r2SCAN predicts that Nb3TiC2Sn2 (space group P3m1) has a lattice parameter a of 3.244 angstrom and a length of lattice vector c of 13.76 angstrom.
r2SCAN predicts that Nb3Mo3CoAl (space group R3) has a lattice parameter a of 7.098 angstrom and a length of lattice vector c of 8.690 angstrom.
r2SCAN predicts that InAl4P3Sb2 (space group Cm) has a lattice parameter a of 13.54 angstrom, a lattice parameter b of 4.129 angstrom and a length of lattice vector c of 10.09 angstrom.
r2SCAN predicts that a substitutional Sb impurity at the Al site (Sb_Al) in Co₂AlSi₂ (space group P3̄m1, no. 164) (1 of 6 replaced) has a lattice parameter a of 3.939 angstrom, a length of lattice vector c of 4.586 angstrom, an average distance from the impurity site to the 6 nearest atoms of 2.415 angstrom and a relative change in mean atomic volume of 2.386 %.
HSE06 predicts that a substitutional Se impurity at the S site (Se_S) in Na₂HSI (space group P1̄, no. 2) (1 of 6 replaced) has a lattice parameter a of 7.205 angstrom, a lattice parameter b of 4.548 angstrom, a length of lattice vector c of 7.913 angstrom, an avg. dopant–NN distance of 1.471 angstrom and a relative change in mean atomic volume of 1.190 %.
r2SCAN predicts that a substitutional Li impurity at the Ti site (Li_Ti) in Ti₄Co₇Ge₆ (space group Im3̄m, no. 229) (1 of 8 replaced) has a lattice parameter a of 7.583 angstrom, an average distance from the impurity site to the 12 nearest atoms of 2.696 angstrom and a relative change in mean atomic volume of -0.323 %.
r2SCAN gives MgLa2Al (space group P4/mmm) a lattice parameter a of 3.838 angstrom and a length of lattice vector c of 8.051 angstrom.
r2SCAN gives a substitutional As impurity at the Sn site (As_Sn) in Fe₂TlSnO₆ (space group R3, no. 146) (1 of 4 replaced) a lattice parameter a of 5.342 angstrom, a length of lattice vector c of 14.32 angstrom, an average distance from the impurity site to the 6 nearest atoms of 1.869 angstrom and a relative change in mean atomic volume of 0.228 %.
r2SCAN predicts that a substitutional Na impurity at the Mn site (Na_Mn) (next to 4 Co and 4 Mn) in Mn₂CoAl (space group F4̄3m, no. 216) (1 of 16 replaced) has a lattice parameter a of 5.924 angstrom, an average distance from the impurity site to the 8 nearest atoms of 2.605 angstrom and a relative change in mean atomic volume of 0.874 %.
r2SCAN gives a substitutional Si impurity at the C site (Si_C) in TiMnGaC (space group P6̄m2, no. 187) (1 of 8 replaced) a lattice parameter a of 3.076 angstrom and an average distance from the impurity site to the 6 nearest atoms of 2.344 angstrom.
PBEsol gives a substitutional La impurity at the Ba site (La_Ba) in Ba₂Au₄Ga₃Sb (space group C222, no. 21) (1 of 6 replaced) a lattice parameter a of 6.579 angstrom, a lattice parameter b of 6.589 angstrom, a length of lattice vector c of 10.52 angstrom, an average distance from the impurity site to the 18 nearest atoms of 3.532 angstrom and a relative change in mean atomic volume of -1.365 %.
r2SCAN gives a substitutional Au impurity at the Ni site (Au_Ni) (next to 6 Al and 6 Ni) in Ni₅Al₃ (space group Cmmm, no. 65) (1 of 20 replaced) a lattice parameter a of 6.659 angstrom, a lattice parameter b of 7.420 angstrom, a length of lattice vector c of 3.755 angstrom, an average distance from the impurity site to the 12 nearest atoms of 2.621 angstrom and a relative change in mean atomic volume of 2.254 %.
r2SCAN predicts that a substitutional S impurity at the Te site (S_Te) in Cu₂CdSnTe₄ (space group I4̄2m, no. 121) (S doping level: 25%) has a lattice parameter a of 6.088 angstrom, a length of lattice vector c of 12.00 angstrom, an average distance from the impurity site to the 4 nearest atoms of 2.419 angstrom and a relative change in mean atomic volume of -8.155 %.
PBEsol gives SnSi₂Ge₃ (space group Pm, no. 6) a lattice parameter a of 7.025 angstrom, a lattice parameter b of 4.057 angstrom and a length of lattice vector c of 9.918 angstrom.
r2SCAN predicts that Ga2Al6As5Sb3 (space group Cm) has a lattice parameter a of 7.176 angstrom, a lattice parameter b of 4.143 angstrom and a length of lattice vector c of 27.24 angstrom.
HSE06 gives a substitutional S impurity at the O site (S_O) (3-fold site) in SrSnO₃ (space group Imma, no. 74) (S doping level: 2.78%) a lattice parameter a of 5.713 angstrom, a lattice parameter b of 8.196 angstrom, a length of lattice vector c of 5.758 angstrom, an average distance from the impurity site to the 2 nearest atoms of 2.358 angstrom and a relative change in mean atomic volume of 2.147 %.
r2SCAN gives Zr₃Co₂Au (space group P4/mmm, no. 123) a lattice parameter a of 3.193 angstrom, a length of lattice vector c of 10.38 angstrom, a theoretical density of 9.230 g cm⁻³, an average nearest-neighbor distance ⟨d_NN⟩ of 2.811 angstrom and an Au–neighbour distance averaged over the 12 closest atoms of 3.056 angstrom.
r2SCAN gives Co substituting for Ir in Ti4MnIr (space group P4/mmm) (1 in 4) a lattice parameter a of 3.044 angstrom, a length of lattice vector c of 9.651 angstrom, an average distance from the impurity site to the 8 nearest atoms of 2.637 angstrom and a relative change in mean atomic volume of -0.457 %.
r2SCAN gives a substitutional Ag impurity at the Al site (Ag_Al) in Heusler NbRu₂Al (Ag doping level: 25%) a lattice parameter a of 6.182 angstrom, an average distance from the impurity site to the 8 nearest atoms of 2.733 angstrom and a relative change in mean atomic volume of 1.357 %.
r2SCAN gives a substitutional Ag impurity at the Pd site (Ag_Pd) in Y₃Pd₂Al₇ (space group R3̄m, no. 166) (1 of 8 replaced) a lattice parameter a of 5.498 angstrom, a length of lattice vector c of 25.96 angstrom, an average distance from the impurity site to the 6 nearest atoms of 2.659 angstrom and a relative change in mean atomic volume of 0.335 %.
r2SCAN gives a substitutional Zn impurity at the Al site (Zn_Al) in AgCuAl₂Se₄ (space group I4̄2m, no. 121) (Zn doping level: 25%) a lattice parameter a of 5.595 angstrom, a length of lattice vector c of 11.78 angstrom, an average distance from the impurity site to the 4 nearest atoms of 2.454 angstrom and a relative change in mean atomic volume of 0.039 %.
r2SCAN predicts that B substituting for Al in Sc2GaAlN4 (space group Cm) (1 in 4) has a lattice parameter a of 11.09 angstrom, a lattice parameter b of 3.413 angstrom, a length of lattice vector c of 6.043 angstrom, an average distance from the impurity site to the 4 nearest atoms of 1.985 angstrom and a relative change in mean atomic volume of -0.458 %.
r2SCAN predicts that Pt₇Ag₂ (space group P3̄1m, no. 162) has a lattice parameter a of 4.819 angstrom, a length of lattice vector c of 6.977 angstrom, a theoretical density of 18.71 g cm⁻³, an average nearest-neighbor distance ⟨d_NN⟩ of 2.762 angstrom and a minimum nearest-neighbour distance of 2.753 angstrom.
PBEsol gives HfZrO₂Se₂ (space group Pmm2, no. 25) a lattice parameter a of 3.930 angstrom, a lattice parameter b of 3.943 angstrom and a length of lattice vector c of 7.564 angstrom.